Simulation summary

Formula, Space group, Method, Result
MnBa2SbSe5, Cmc2_1, hybrid DFT (HSE06), theoretical VBM–CBM gap 0.00 eV
BaAg2Si2, P4/nmm, DFT (r2SCAN), Im ε_inter at ħω = 0.5 eV 52; Im ε_inter at ħω = 0.75 eV 27; Im ε_inter at ħω = 1 eV 24; Im ε_inter at ħω = 1.25 eV 18; Im ε_inter at ħω = 1.5 eV 15; Im ε_inter at ħω = 2 eV 8.7